Simulation summary

| compound | symmetry | system | method | remark | result |
|---|---|---|---|---|---|
| Ti₂Ag | I4/mmm, no. 139 | Pt(Ti), 1/18 substitution | PET-OMat-S (machine-learned potential) | - | substitution energy -0.82 eV |
| TaSn | P213 | - | HSE03 | - | DOS near EF (about ±0.2 eV) 0.294 states/eV per atom |
| Sc₂SbBi | P6₃/mmc, no. 194 | P(Sb), 25% P-doped | DFT-r2SCAN | - | DOS near EF (about ±0.4 eV) 0.247 states/eV per atom |
| Zr₂B | C2/m, no. 12 | - | DFT-r2SCAN | - | mean interatomic distance between zirconium and its 3 nearest neighbouring atoms 2.539 Å |
| MgSnFeF₆ (100) | C2, no. 5 | slab thickness = 7.9 Å | HSE12s | - | calculated bandgap 4.38 eV |
| Ca₅MgZn₂ | Fmmm, no. 69 | neutral Zn(Mg), supercell of 32 atoms | DFT-r2SCAN | - | DOS near EF (about ±0.4 eV) 0.892 states/eV per atom |
| MgAuIn | F-43m | - | TASK | - | DOS near EF (about ±0.2 eV) 0.355 states/eV per atom; average Fermi velocity 11.75 10⁵ m/s |
| Al₅Sb₃Te₃ | Pm, no. 6 | Br(Te) (2-fold site), 1/9 substitution | DFT-r2SCAN | - | a-axis length 4.304 Å; b lattice parameter 13.03 Å; cell parameter along the c axis 6.114 Å; average nearest-neighbor distance at the 2-coordinate dopant site 2.485 Å; relative change in volume per atom 0.261 % |
| Al₄Zr₂C₅ | R-3m, no. 166 | Ru(Zr), 1/8 substitution | r²SCAN+SOC | - | substitution energy 4.17 eV |
| Ba₅Ta₄O₁₅ | P-3m1, no. 164 | Ir(Ta) (3-fold site), 1/4 substitution | DFT-HSE06 | doubtful: it includes the strain energy of another functional's geometry | substitution energy 9.12 eV |
| Mn₂FeAs | F-43m, no. 216 | - | DFT-PBEsol | - | net magnetic moment μ 0.75 μB/atom |
| NbW₂MoS₈ | Pmm2, no. 25 | - | r²SCAN+rVV10 | - | DOS near EF (about ±0.4 eV) 0.271 states/eV per atom |
| silica | P1, no. 1 | Nb(Si) (site 2 of 4), 1/16 substitution | LDA+U | - | total magnetization of the cell 1 μB; maximum site-projected spin moment 0.726 μB |
| Be₂ZnSe₃ | Cc, no. 9 | As(Se) (site 1 of 3), 1/18 substitution | DFT-HSE06 | - | calculated largest spacing between adjacent energy levels near the Fermi level 2.485 eV; calculated HOMO-LUMO energy gap ΔEHL 0.707 eV; total magnetization of the cell 1 μB; maximum site-projected spin moment 0.278 μB |
| MnRhP | P-62m, no. 189 | As(P) (next to 3 Mn and 6 Rh), 1/9 substitution | DFT-PBEsol | - | DOS near EF (about ±0.4 eV) 0.521 states/eV per atom; spin polarisation of the electronic states near the Fermi level -46.02 %; total magnetization of the cell 27.77 μB; maximum site-projected spin moment 3.143 μB |
| Au₂PdSn | I-4m2, no. 119 | Cd(Pd), 1/8 substitution | DFT-r2SCAN | doubtful | DOS near EF (about ±0.4 eV) 0.386 states/eV per atom |
| Pd₈Al | - | slab model of the (001) surface, ≈8-Å-thick layer | DFT-PBEsol | - | a-axis length 8.200 Å; ⟨dNN⟩ 2.633 Å; thickness between the outermost atoms 5.755 Å |
| Ta₅Mo (010) | Cmmm, no. 65 | slab thickness = 6.9 Å | EAM (force field) | - | specific surface energy 2.06 J/m^2 |
| CuHg₂GaTe₄ | I-42m, no. 121 | Pb(Cu), 1/4 substitution | PET-OMat-S (machine-learned potential) | - | substitution energy 0.46 eV |
| ZrVSe₄ | P2/m, no. 10 | 2D slab, 1-layer-thick film | DFT (LDA) | - | DOS near EF (about ±0.2 eV) 0.620 states/eV per atom; spin polarisation of the electronic states near the Fermi level 75.80 %; maximum site-projected spin moment 1.085 μB |
| YPdAs (11-20) | P6₃mc, no. 186 | slab thickness = 4.3 Å | DFT-r2SCAN | - | ⟨dNN⟩ 2.629 Å; film thickness t from the outermost nuclear positions 2.344 Å; minimum atomic pair distance r_min 2.530 Å |
| SrMoWS6 | C2 | - | PET-OMAD-S (machine-learned potential) | - | mixing energy relative to SrW₂S₆ and SrMo₂S₆ in the C2/m structure -1.213 meV/atom |
| Au₂Al | - | slab model of the (001) surface, approx. thickness 11 Å, Ag instead of the outermost Au | WC+SOC | - | DOS near EF (about ±0.2 eV) 0.260 states/eV per atom |
| Ti₃Pt₄Bi₄ | I-42m, no. 121 | - | r²SCANh | - | calculated bandgap 0.96 eV |